silicon (100) (clean p(2×2) asymmetric-dimer starting surface, HBr uptake 0.8 nm⁻²), recoil ejection of SiBr from the surface, kick along the outward normal to the group SiBr as a whole, which has 3 Si-Si bonds to the surface and whose Si lies 2.09 Å below the highest atom, 1.18 nm² cell at 0 K | r2SCAN molecular dynamics (remark: not checked against measurements; it's so stretched that it may come apart) | kinetic energy left in the outward centre-of-mass motion of SiBr once free of the surface, estimated for a recoil of 17.86 eV: 6.43 eV